## amorphous InGaZnO4, Ga atom (neighbours O at 1.83, 1.85, 1.85 and 1.94 Å; nearest metal Zn at 2.86 Å; 4.21 Å from the defect) at an O vacancy holding two H (charge +1; as H2; the missing O was bonded to 2 In and 1 Ga; nearest metals In at 2.1 Å, Ga at 2.3 Å, In at 3.0 Å, Ga at 3.7 Å and Ga at 3.8 Å)
HSE06 on r²SCAN geometries results
remark: a learned potential made the glass; it may ionize in a larger cell; this form is never the stable one in HSE06
s-projected atomic spin population (PAW sphere): 0.006 electrons
n_p↑ − n_p↓ within the atomic PAW sphere: 0.003 electrons
l = 2 spin population in the atom's PAW augmentation sphere: 0.000 electrons

## alpha-quartz silicon dioxide, Cu_i, M_tot = 1 μ_B at q = 0, M_tot = 0 μ_B at q = -1, metastable state at q = 0
HSE06 results
remark: one charge is never the lowest (negative U); such energies were too low in their lab check
E_em for electron capture at q = 0 (vertical, if radiative): 2.80 eV
optical ionization energy (vertical) for electron detrapping from charge -1: 5.12 eV
vertical emission energy for radiative capture of a hole by the defect in charge state -1: 2.70 eV
vertical photoionisation energy for hole release from charge state 0: 5.03 eV

## hydroxylated monoclinic HfO2(-111) surface (2.3 terminal OH/nm², 2.3 bridging OH/nm²), F atom (bonded to H, and to Hf of the surface; donating an H bond to O) of intact adsorbed HF, adsorption density 0.76 nm⁻²
HSE06 ΔSCF on r²SCAN+rVV10 geometries results
remark: its lab check passed, but had no case like this; at best metastable, as a reacted form is lower
F 1s binding energy (referenced to the vacuum level of the adsorbate-free surface, calibrated to one measured line): 691.68 eV

## bare Ru(0001) surface, C atom (bonded to H and 2 C, and to Ru of the surface; C-C 1.44 Å, C-surface Ru 2.59 Å) of intact adsorbed PhSH, adsorption density 0.99 nm⁻²
PBEsol ΔSCF on r²SCAN+rVV10 geometries results
remark: not checked against measurements; at best metastable, as a reacted form is lower
core-level C 1s binding-energy shift (relative to C bonded to H and 2 C in gaseous PhSH, 1.39 and 1.40 Å from its heavy neighbours, after adding the adsorbate-free surface's work function): -0.39 eV